Relaxed structures from a DFT study of N on As's site next to Zn on Ga's site in GaAs (F-43m)

They can include metastable forms and reference structures, such as a clean host or a free molecule. Learned potentials proposed many of the starting structures, and made any amorphous part.

A periodic cell (As127Ga127NZn, charge -1), relaxed in HSE06:
256
Lattice="-11.367 11.367 11.367 11.367 -11.367 11.367 11.367 11.367 -11.367" pbc="T T T"
Ga 11.372 11.35 -11.35
As 12.783 9.92 -9.92
As 9.945 12.782 -9.942
Ga 11.397 8.463 -8.463
Ga 8.537 11.35 -8.513
As 7.124 7.094 -7.095
As 9.955 9.925 -7.095
As 7.108 12.782 -7.105
As 12.765 7.019 -7.019
Ga 5.699 5.677 -5.678
Ga 17.023 5.687 -5.687
Ga 8.587 8.463 -5.653
Ga 14.194 8.496 -5.721
Ga 5.699 11.35 -5.678
Ga 11.372 11.351 -5.678
Ga 8.526 14.205 -5.683
Zn 11.625 5.424 -5.424
As 7.129 4.266 -4.266
As 18.454 4.262 -4.262
As 10.03 7.019 -4.285
As 15.531 7.018 -4.269
As 4.267 7.104 -4.262
As 7.129 9.92 -4.267
As 12.784 9.92 -4.266
As 4.269 12.78 -4.264
As 9.945 12.783 -4.262
N 12.857 4.193 -4.193
Ga 11.629 3.064 -3.064
Ga 13.985 5.421 -3.064
Ga 5.697 2.857 -2.858
Ga 8.553 5.721 -2.855
Ga 11.329 8.496 -2.855
Ga 17.038 2.831 -2.832
Ga 2.844 5.69 -2.838
Ga 5.689 8.528 -2.838
Ga 2.84 11.37 -2.838
Ga 8.522 11.36 -2.838
Ga 5.68 14.209 -2.838
Ga 2.845 17.057 -2.839
As 12.792 1.487 -1.488
As 10.032 4.269 -1.519
As 15.562 4.257 -1.488
As 12.781 7.018 -1.519
As 1.419 1.414 -1.414
As 7.119 1.435 -1.435
As 18.472 1.417 -1.418
As 4.266 4.264 -1.423
As 1.423 7.116 -1.409
As 7.104 7.103 -1.418
As 9.947 9.946 -1.418
As 4.262 9.952 -1.415
As 1.418 12.79 -1.417
As 7.098 12.788 -1.415
As 4.26 15.631 -1.417
As 1.421 18.471 -1.416
Ga 8.59 2.856 -0.068
Ga 14.193 8.46 -0.068
Ga 5.697 0.01 -0.01
Ga 11.376 0.048 -0.049
Ga 17.056 -0.007 0.007
Ga 2.845 2.842 -0.003
Ga 14.218 2.831 -0.012
Ga 19.891 2.838 0.002
Ga -0.001 5.685 0
Ga 5.686 5.689 0
Ga 11.362 5.687 -0.027
Ga 17.001 5.674 -0.048
Ga 2.838 8.549 0.023
Ga 8.52 8.53 -0.001
Ga 5.673 11.377 0.014
Ga 11.361 11.363 0
Ga 2.825 14.224 0.014
Ga 8.501 14.211 0.023
Ga 0.005 17.044 0.016
As 7.109 -1.416 1.415
As 12.785 -1.394 1.394
As 18.477 -1.428 1.427
As 4.268 1.421 1.415
As 9.956 1.433 1.405
As 15.632 1.417 1.422
As 1.421 4.262 1.421
As 7.139 4.26 1.383
As 12.787 4.262 1.404
As 18.444 4.264 1.394
As 4.261 7.109 1.426
As 9.947 7.103 1.412
As 15.616 7.094 1.405
As 12.79 9.91 1.383
As 7.098 9.951 1.426
As -1.42 12.785 1.421
As 4.247 12.802 1.436
As 9.941 12.789 1.426
As 1.417 15.633 1.446
As -1.412 18.461 1.442
As 1.423 9.983 1.457
As 7.066 15.627 1.457
Ga 5.682 -2.837 2.837
Ga 11.367 -2.826 2.825
Ga 2.845 -0.007 2.839
Ga 8.532 0.009 2.829
Ga 14.211 -0.003 2.841
Ga 0 2.838 2.843
Ga 5.706 2.844 2.818
Ga 11.375 2.849 2.834
Ga 17.052 2.838 2.841
Ga 2.841 5.685 2.843
Ga 8.526 5.686 2.833
Ga 14.2 5.675 2.834
Ga -0.004 8.534 2.843
Ga 5.674 8.538 2.849
Ga 11.363 8.523 2.833
Ga 8.511 11.376 2.849
Ga 17.067 -2.854 2.854
Ga 2.826 11.435 2.907
Ga -0.038 14.222 2.87
Ga 5.615 14.223 2.907
Ga -2.78 17.02 2.904
Ga 2.827 17.088 2.87
As 7.095 -4.264 4.264
As 12.787 -4.254 4.253
As 4.265 -1.421 4.264
As 9.942 -1.418 4.258
As 15.635 -1.426 4.262
As 1.421 1.416 4.262
As 7.109 1.422 4.258
As 12.787 1.421 4.262
As -1.431 4.263 4.253
As 4.273 4.26 4.25
As 9.946 4.264 4.26
As 15.629 4.262 4.262
As 1.418 7.107 4.263
As 7.1 7.108 4.26
As 12.785 7.103 4.26
As 9.941 9.949 4.26
As -1.42 9.955 4.264
As 4.25 9.961 4.273
As -4.263 12.785 4.264
As 7.088 12.8 4.273
As 1.414 12.886 4.349
As 4.164 15.636 4.349
As -1.336 15.652 4.348
Ga -2.814 14.222 5.646
Ga 11.367 -5.679 5.679
Ga 8.516 -2.844 5.68
Ga 14.212 -2.843 5.684
Ga 5.683 -0.003 5.678
Ga 11.364 0 5.683
Ga 2.845 2.839 5.676
Ga 8.526 2.842 5.682
Ga 14.21 2.839 5.685
Ga -5.684 5.685 5.683
Ga -0.005 5.683 5.679
Ga 5.683 5.684 5.681
Ga 11.362 5.688 5.684
Ga -2.841 8.534 5.68
Ga 2.833 8.533 5.692
Ga 8.508 8.541 5.684
Ga 14.208 8.523 5.682
Ga -0.005 11.394 5.68
Ga 5.634 11.415 5.693
Ga 2.618 14.431 5.946
As 12.789 -7.103 7.103
As 9.943 -4.264 7.102
As 7.066 -1.457 7.107
As 12.787 -1.421 7.105
As 4.26 1.417 7.103
As 9.933 1.409 7.107
As -4.264 4.262 7.105
As 1.419 4.261 7.103
As 7.103 4.262 7.104
As 12.786 4.264 7.106
As -7.094 7.116 7.107
As -1.421 7.107 7.102
As 4.262 7.105 7.104
As 9.936 7.113 7.104
As -4.228 9.983 7.107
As 1.42 9.963 7.105
As 7.077 9.973 7.102
As -7.101 12.79 7.103
As -1.335 12.886 7.098
As 4.195 12.854 7.11
Ga 11.368 -8.528 8.528
Ga 8.517 -5.692 8.517
Ga 5.615 -2.907 8.51
Ga 11.364 -2.844 8.525
Ga 2.825 -0.014 8.509
Ga 8.501 -0.023 8.522
Ga -0.008 2.839 8.529
Ga 5.68 2.838 8.524
Ga 11.359 2.837 8.528
Ga -2.841 5.685 8.525
Ga 2.843 5.681 8.528
Ga 8.526 5.682 8.529
Ga -5.661 8.549 8.522
Ga 0.008 8.533 8.517
Ga 5.685 8.526 8.529
Ga 11.367 8.524 8.529
Ga -8.522 11.37 8.524
Ga -2.777 11.435 8.51
Ga 2.851 11.379 8.535
Ga 8.524 11.364 8.529
As 9.944 -7.105 9.946
As 7.088 -4.273 9.934
As 4.247 -1.437 9.932
As 9.941 -1.427 9.945
As 1.418 1.417 9.944
As 7.098 1.415 9.946
As -4.258 7.109 9.945
As 1.42 7.105 9.946
As 4.265 9.945 9.949
As -7.099 9.952 9.946
As -1.411 9.961 9.934
As -1.434 4.26 9.957
As 4.269 4.263 9.953
As 9.945 4.262 9.951
As 7.108 7.104 9.952
As 9.945 9.941 9.952
Ga 8.511 -2.849 11.358
Ga 5.673 -0.015 11.357
Ga 11.361 0 11.37
Ga 2.84 2.838 11.364
Ga 8.522 2.837 11.373
Ga -5.684 5.689 11.37
Ga -0.003 5.684 11.367
Ga 5.7 5.678 11.384
Ga -8.522 8.528 11.373
Ga -2.835 8.538 11.358
Ga 2.845 8.525 11.369
Ga 8.537 8.512 11.384
As 9.941 -4.26 12.785
As 7.098 -1.426 12.782
As 4.262 1.415 12.782
As 1.42 4.262 12.787
As 7.129 4.267 12.814
As -7.102 7.103 12.788
As -1.425 7.108 12.785
As 4.268 7.104 12.792
Ga 8.508 -5.685 14.192
Ga 5.674 -2.849 14.196
Ga 2.838 -0.023 14.185
Ga 8.52 0.001 14.204
Ga -0.003 2.842 14.21
Ga 5.689 2.837 14.206
Ga -2.851 5.686 14.21
Ga 2.845 5.682 14.21
As 7.1 -4.26 15.625
As 4.261 -1.427 15.625
As 1.423 1.409 15.617
As -1.424 4.264 15.63
As 4.267 4.262 15.629
Ga -0.001 0 17.048
Ga 5.686 0 17.045
Ga 2.844 2.837 17.043
Ga -2.85 2.849 17.059
As 1.421 -1.421 18.471
As -1.422 1.421 18.471

A periodic cell (As127Ga127NZn, charge -1), relaxed in DD-r2SCAN (8.6% exact exchange):
256
Lattice="-11.3152 11.3152 11.3152 11.3152 -11.3152 11.3152 11.3152 11.3152 -11.3152" pbc="T T T"
Ga 11.32 11.298 -11.297
As 12.725 9.874 -9.873
As 9.9 12.723 -9.895
Ga 8.498 11.297 -8.473
Ga 11.345 8.423 -8.422
As 7.092 7.062 -7.061
As 9.91 9.879 -7.061
As 7.076 12.723 -7.071
As 12.706 6.985 -6.984
Ga 5.673 5.651 -5.651
Ga 16.946 5.661 -5.66
Ga 14.129 8.457 -5.693
Ga 5.674 11.298 -5.651
Ga 11.32 11.299 -5.651
Ga 8.487 14.14 -5.656
Ga 8.549 8.423 -5.626
Zn 11.569 5.403 -5.402
As 9.987 6.985 -4.265
As 7.096 4.246 -4.245
N 12.794 4.177 -4.177
As 18.371 4.242 -4.242
As 15.462 6.987 -4.249
As 4.247 7.072 -4.242
As 7.097 9.874 -4.246
As 12.726 9.876 -4.245
As 4.25 12.722 -4.243
As 9.9 12.724 -4.242
Ga 11.571 3.049 -3.049
Ga 13.922 5.4 -3.049
Ga 5.671 2.844 -2.843
Ga 16.96 2.818 -2.818
Ga 2.831 5.664 -2.824
Ga 8.514 5.694 -2.842
Ga 5.663 8.488 -2.824
Ga 11.278 8.457 -2.842
Ga 2.827 11.318 -2.824
Ga 8.483 11.308 -2.824
Ga 5.654 14.144 -2.824
Ga 2.832 16.979 -2.825
As 12.733 1.48 -1.48
As 9.984 4.249 -1.509
As 15.491 4.238 -1.48
As 12.722 6.987 -1.509
As 1.413 1.407 -1.406
As 7.087 1.428 -1.428
As 18.388 1.411 -1.41
As 4.246 4.244 -1.416
As 1.416 7.084 -1.402
As 7.072 7.07 -1.411
As 4.242 9.906 -1.408
As 9.901 9.9 -1.411
As 1.412 12.731 -1.41
As 7.066 12.729 -1.408
As 4.241 15.56 -1.41
As 1.414 18.387 -1.409
Ga 8.55 2.842 -0.066
Ga 14.129 8.422 -0.066
Ga 5.671 0.009 -0.009
Ga 11.324 0.048 -0.047
Ga 16.979 -0.007 0.007
Ga 2.832 2.829 -0.002
Ga 14.153 2.818 -0.011
Ga 19.8 2.825 0.003
Ga 16.924 5.647 -0.047
Ga -0.001 5.659 0.001
Ga 5.66 5.662 0.001
Ga 11.311 5.661 -0.025
Ga 2.826 8.509 0.023
Ga 8.481 8.491 0
Ga -0.006 11.315 0.004
Ga 5.647 11.325 0.015
Ga 11.309 11.311 0.001
Ga 8.462 14.146 0.024
Ga 2.813 14.159 0.015
Ga 0.005 16.967 0.017
As 7.076 -1.41 1.41
As 12.727 -1.388 1.389
As 18.393 -1.421 1.422
As 4.248 1.414 1.41
As 9.911 1.426 1.4
As 15.561 1.411 1.416
As 1.414 4.243 1.415
As 7.106 4.24 1.379
As 12.729 4.242 1.4
As 18.36 4.244 1.389
As 4.242 7.076 1.421
As 9.901 7.07 1.407
As 15.546 7.061 1.4
As 7.066 9.906 1.42
As 12.731 9.865 1.379
As -1.414 12.726 1.416
As 4.228 12.743 1.43
As 9.895 12.73 1.421
As 1.41 15.561 1.44
As -1.405 18.377 1.436
As 1.416 9.937 1.45
As 7.034 15.555 1.451
Ga 5.656 -2.825 2.825
Ga 11.315 -2.813 2.814
Ga 16.99 -2.842 2.842
Ga 2.832 -0.007 2.827
Ga 8.493 0.008 2.817
Ga 14.147 -0.003 2.829
Ga 0 2.825 2.831
Ga 5.679 2.831 2.806
Ga 11.323 2.836 2.823
Ga 16.975 2.825 2.829
Ga 14.136 5.649 2.823
Ga 2.828 5.659 2.831
Ga 8.487 5.66 2.822
Ga -0.004 8.494 2.831
Ga 5.648 8.499 2.837
Ga 11.312 8.484 2.822
Ga 8.473 11.323 2.837
Ga 2.814 11.382 2.894
Ga -0.038 14.157 2.858
Ga 5.59 14.158 2.894
Ga -2.767 16.942 2.893
Ga 2.814 17.009 2.859
As 7.063 -4.245 4.245
As 12.729 -4.235 4.235
As 4.245 -1.415 4.246
As 9.897 -1.412 4.24
As 15.564 -1.42 4.244
As 1.414 1.409 4.244
As 7.077 1.415 4.239
As 12.729 1.414 4.243
As -1.424 4.243 4.235
As 4.254 4.24 4.232
As 9.901 4.244 4.242
As 15.558 4.242 4.243
As 1.412 7.074 4.245
As 7.068 7.076 4.241
As 12.727 7.071 4.242
As -1.414 9.909 4.245
As 9.896 9.903 4.241
As -4.244 12.726 4.245
As 4.23 9.915 4.254
As 7.056 12.741 4.255
As 1.407 12.825 4.329
As -1.329 15.581 4.331
As 4.146 15.564 4.329
Ga -2.801 14.157 5.622
Ga 11.315 -5.654 5.654
Ga 8.477 -2.831 5.655
Ga 14.147 -2.83 5.659
Ga 5.657 -0.004 5.653
Ga 11.313 0 5.658
Ga 2.832 2.826 5.651
Ga 8.487 2.828 5.657
Ga 14.146 2.826 5.66
Ga -5.658 5.659 5.658
Ga -0.005 5.656 5.654
Ga 5.657 5.657 5.657
Ga 11.31 5.662 5.659
Ga -2.828 8.494 5.656
Ga 2.821 8.493 5.667
Ga 8.47 8.502 5.659
Ga 14.143 8.484 5.657
Ga -5.655 11.315 5.653
Ga -0.004 11.341 5.655
Ga 5.609 11.363 5.669
Ga 2.607 14.365 5.915
As 12.731 -7.071 7.072
As 9.898 -4.244 7.071
As 7.034 -1.45 7.075
As 12.729 -1.415 7.073
As 4.241 1.41 7.071
As 9.888 1.403 7.076
As -4.244 4.243 7.073
As 1.413 4.241 7.072
As 7.071 4.242 7.073
As 12.728 4.244 7.075
As -7.061 7.084 7.076
As -1.414 7.074 7.071
As 4.242 7.072 7.073
As 9.891 7.081 7.073
As -4.209 9.937 7.075
As 1.414 9.916 7.073
As 7.045 9.927 7.071
As -7.069 12.731 7.071
As -1.331 12.825 7.066
As 4.176 12.796 7.078
Ga 11.316 -8.489 8.49
Ga 8.479 -5.666 8.48
Ga 5.59 -2.893 8.473
Ga 11.313 -2.831 8.487
Ga 2.813 -0.014 8.472
Ga 8.462 -0.023 8.485
Ga -0.008 2.826 8.491
Ga 5.654 2.825 8.486
Ga 11.307 2.824 8.49
Ga -2.828 5.659 8.487
Ga 2.831 5.655 8.49
Ga 8.487 5.656 8.491
Ga -5.636 8.509 8.485
Ga 0.007 8.493 8.48
Ga 5.659 8.486 8.491
Ga 11.315 8.485 8.491
Ga -8.483 11.318 8.486
Ga 2.838 11.327 8.497
Ga 8.485 11.312 8.491
Ga -2.765 11.381 8.473
As 9.899 -7.073 9.902
As 7.056 -4.254 9.89
As 4.228 -1.43 9.888
As 9.895 -1.42 9.901
As 1.412 1.41 9.9
As 7.066 1.408 9.901
As -1.427 4.24 9.913
As 4.25 4.244 9.909
As 9.9 4.242 9.906
As -4.238 7.076 9.901
As 1.414 7.072 9.902
As 7.076 7.072 9.908
As -7.067 9.906 9.901
As -1.405 9.915 9.89
As 4.246 9.899 9.905
As 9.9 9.896 9.908
Ga 8.473 -2.836 11.307
Ga 5.647 -0.015 11.306
Ga 2.827 2.825 11.313
Ga 8.483 2.824 11.322
Ga -5.659 5.662 11.32
Ga -0.003 5.657 11.316
Ga 5.674 5.652 11.333
Ga -8.483 8.488 11.323
Ga -2.822 8.499 11.308
Ga 2.832 8.486 11.318
Ga 8.498 8.473 11.333
As 9.896 -4.241 12.727
As 7.066 -1.42 12.725
As 4.242 1.408 12.725
As 1.414 4.242 12.73
As -7.07 7.07 12.731
As -1.418 7.075 12.727
As 4.249 7.072 12.735
As 7.097 4.247 12.757
Ga 8.47 -5.659 14.129
Ga 5.648 -2.836 14.132
Ga 2.826 -0.023 14.122
Ga 8.481 0 14.14
Ga -0.002 2.828 14.146
Ga 5.663 2.824 14.142
Ga -2.838 5.66 14.147
Ga 2.832 5.656 14.146
As 1.416 1.402 15.547
As 7.068 -4.241 15.555
As 4.242 -1.42 15.555
As -1.418 4.244 15.56
As 4.247 4.242 15.559
Ga -0.001 0 16.972
Ga -2.837 2.836 16.982
Ga 2.831 2.824 16.966
As 1.414 -1.415 18.388
As -1.416 1.414 18.388

A periodic cell (As127Ga127NZn, charge -1), relaxed in r2SCAN:
256
Lattice="-11.3358 11.3358 11.3358 11.3358 -11.3358 11.3358 11.3358 11.3358 -11.3358" pbc="T T T"
Ga 11.34 11.318 -11.317
As 12.748 9.891 -9.891
As 9.918 12.746 -9.913
Ga 8.514 11.318 -8.488
Ga 11.366 8.437 -8.437
As 7.106 7.074 -7.074
As 9.928 9.897 -7.074
As 7.089 12.746 -7.084
As 12.727 6.995 -6.994
Ga 5.683 5.662 -5.661
Ga 16.977 5.671 -5.671
Ga 14.154 8.472 -5.704
Ga 5.685 11.318 -5.662
Ga 11.341 11.319 -5.661
Ga 8.502 14.165 -5.666
Ga 8.565 8.437 -5.636
Zn 11.591 5.412 -5.411
As 7.109 4.254 -4.253
As 10.007 6.995 -4.275
As 15.49 7 -4.257
As 7.111 9.892 -4.254
As 12.749 9.893 -4.253
As 4.258 12.745 -4.251
N 12.814 4.188 -4.187
As 18.404 4.25 -4.25
As 4.255 7.084 -4.25
As 9.918 12.747 -4.25
Ga 11.591 3.055 -3.055
Ga 13.947 5.411 -3.055
Ga 5.681 2.849 -2.849
Ga 16.99 2.824 -2.823
Ga 2.836 5.675 -2.829
Ga 8.53 5.705 -2.847
Ga 5.674 8.504 -2.829
Ga 11.298 8.472 -2.847
Ga 2.833 11.338 -2.829
Ga 8.499 11.329 -2.829
Ga 5.664 14.17 -2.829
Ga 2.837 17.011 -2.83
As 12.756 1.483 -1.483
As 15.519 4.246 -1.483
As 10.002 4.257 -1.512
As 12.745 7 -1.512
As 1.415 1.409 -1.408
As 7.099 1.43 -1.43
As 18.421 1.414 -1.413
As 4.254 4.252 -1.418
As 1.419 7.097 -1.405
As 7.085 7.083 -1.414
As 4.25 9.924 -1.41
As 9.92 9.918 -1.414
As 1.415 12.754 -1.412
As 7.079 12.753 -1.41
As 4.248 15.588 -1.412
As 1.417 18.42 -1.411
Ga 8.565 2.848 -0.066
Ga 14.155 8.437 -0.066
Ga 5.681 0.009 -0.009
Ga 11.345 0.048 -0.047
Ga 17.01 -0.007 0.007
Ga 2.837 2.834 -0.002
Ga 14.179 2.824 -0.011
Ga 19.837 2.83 0.003
Ga -0.001 5.669 0.001
Ga 5.671 5.673 0
Ga 11.331 5.671 -0.025
Ga 16.955 5.658 -0.047
Ga 2.831 8.525 0.023
Ga 8.496 8.506 0
Ga -0.006 11.336 0.004
Ga 5.657 11.345 0.015
Ga 11.33 11.332 0.001
Ga 2.818 14.185 0.015
Ga 8.478 14.172 0.024
Ga 0.005 16.998 0.017
As 7.089 -1.412 1.413
As 12.751 -1.391 1.391
As 18.427 -1.424 1.424
As 4.256 1.417 1.412
As 9.929 1.428 1.403
As 15.589 1.414 1.419
As 7.119 4.248 1.381
As 1.417 4.25 1.418
As 12.752 4.25 1.402
As 18.393 4.252 1.391
As 4.249 7.089 1.423
As 9.919 7.083 1.409
As 15.574 7.074 1.403
As 7.079 9.924 1.423
As 12.754 9.883 1.381
As -1.416 12.75 1.418
As 4.236 12.766 1.433
As 9.913 12.753 1.423
As 1.413 15.589 1.443
As -1.408 18.41 1.439
As 1.419 9.955 1.453
As 7.047 15.584 1.453
Ga 5.666 -2.83 2.83
Ga 11.336 -2.818 2.819
Ga 17.021 -2.847 2.847
Ga 2.837 -0.007 2.833
Ga 8.508 0.008 2.822
Ga 14.173 -0.003 2.834
Ga 0 2.83 2.836
Ga 5.69 2.836 2.812
Ga 11.343 2.841 2.828
Ga 17.006 2.83 2.834
Ga 2.833 5.669 2.836
Ga 8.503 5.67 2.827
Ga 14.162 5.659 2.828
Ga -0.004 8.51 2.836
Ga 5.659 8.514 2.842
Ga 11.332 8.5 2.827
Ga 8.488 11.344 2.842
Ga 2.819 11.402 2.899
Ga -0.038 14.184 2.864
Ga 5.6 14.183 2.899
Ga -2.771 16.972 2.899
Ga 2.818 17.04 2.864
As 12.752 -4.242 4.242
As 9.915 -1.414 4.248
As 7.09 1.417 4.247
As 4.262 4.248 4.24
As -1.427 4.251 4.242
As 9.919 4.252 4.249
As 7.081 7.089 4.249
As 12.751 7.084 4.249
As 9.914 9.922 4.249
As 7.075 -4.253 4.253
As 4.252 -1.418 4.254
As 15.592 -1.422 4.252
As 1.417 1.412 4.252
As 12.753 1.417 4.251
As 15.586 4.25 4.251
As 1.415 7.087 4.253
As -1.417 9.927 4.253
As 4.238 9.933 4.262
As -4.251 12.75 4.253
As 1.409 12.848 4.336
As 7.069 12.764 4.263
As -1.329 15.611 4.341
As 4.154 15.593 4.336
Ga -2.806 14.184 5.632
Ga 11.336 -5.664 5.664
Ga 8.493 -2.836 5.666
Ga 14.173 -2.836 5.67
Ga 5.667 -0.004 5.663
Ga 11.333 0 5.668
Ga 2.838 2.831 5.662
Ga 8.503 2.833 5.667
Ga 14.172 2.831 5.671
Ga -5.668 5.669 5.668
Ga -0.005 5.667 5.664
Ga 5.667 5.668 5.667
Ga 11.331 5.672 5.669
Ga -2.833 8.51 5.666
Ga 2.826 8.509 5.677
Ga 8.485 8.518 5.67
Ga 14.169 8.5 5.667
Ga -5.665 11.336 5.663
Ga -0.005 11.361 5.665
Ga 5.619 11.384 5.679
Ga 2.611 14.391 5.925
As 12.754 -7.084 7.085
As 9.916 -4.252 7.084
As 7.047 -1.453 7.088
As 12.753 -1.417 7.086
As 4.248 1.413 7.084
As 9.906 1.405 7.088
As 1.415 4.248 7.085
As 7.084 4.25 7.086
As -4.252 4.25 7.086
As 12.751 4.252 7.088
As -7.074 7.097 7.089
As -1.417 7.087 7.084
As 4.25 7.085 7.086
As 9.909 7.094 7.085
As 1.416 9.934 7.086
As 7.057 9.945 7.084
As -4.216 9.955 7.088
As -7.082 12.754 7.084
As -1.334 12.848 7.079
As 4.183 12.819 7.091
Ga 11.337 -8.505 8.505
Ga 8.494 -5.677 8.495
Ga 5.6 -2.899 8.489
Ga 11.333 -2.836 8.503
Ga 2.818 -0.014 8.487
Ga 8.478 -0.023 8.5
Ga -0.008 2.831 8.507
Ga 5.664 2.83 8.502
Ga 11.328 2.829 8.505
Ga -2.833 5.669 8.503
Ga 2.836 5.665 8.505
Ga 8.502 5.666 8.506
Ga -5.646 8.525 8.501
Ga 0.007 8.509 8.495
Ga 5.67 8.502 8.506
Ga 11.336 8.501 8.507
Ga -8.499 11.338 8.502
Ga 2.843 11.348 8.513
Ga 8.501 11.333 8.507
Ga -2.771 11.402 8.489
As 9.917 -7.086 9.92
As 7.069 -4.262 9.908
As 4.236 -1.433 9.906
As 9.914 -1.423 9.919
As 1.415 1.412 9.918
As 7.079 1.411 9.919
As -1.43 4.248 9.931
As 4.258 4.251 9.927
As 9.918 4.25 9.925
As -4.246 7.089 9.919
As 1.417 7.085 9.92
As 7.089 7.085 9.926
As -7.08 9.924 9.92
As -1.407 9.933 9.908
As 4.253 9.917 9.923
As 9.918 9.914 9.926
Ga 8.489 -2.842 11.328
Ga 5.657 -0.014 11.327
Ga 2.833 2.83 11.334
Ga 8.499 2.83 11.343
Ga -5.669 5.673 11.341
Ga -0.002 5.668 11.337
Ga -8.499 8.504 11.343
Ga -2.828 8.514 11.328
Ga 2.837 8.502 11.339
Ga 5.685 5.662 11.354
Ga 8.514 8.489 11.354
As 7.079 -1.422 12.748
As 4.25 1.411 12.748
As 9.914 -4.249 12.751
As 1.417 4.25 12.753
As 7.111 4.255 12.78
As -7.083 7.083 12.755
As -1.42 7.088 12.751
As 4.257 7.085 12.758
Ga 2.831 -0.023 14.148
Ga 8.485 -5.669 14.155
Ga 5.659 -2.842 14.158
Ga 8.496 0 14.166
Ga -0.002 2.834 14.172
Ga 5.674 2.83 14.168
Ga -2.843 5.67 14.172
Ga 2.837 5.666 14.172
As 7.081 -4.249 15.584
As 4.25 -1.423 15.583
As 1.419 1.405 15.575
As 4.255 4.25 15.588
As -1.42 4.252 15.588
Ga -0.001 0 17.003
Ga -2.842 2.841 17.013
Ga 2.836 2.829 16.997
As 1.417 -1.417 18.422
As -1.419 1.417 18.422
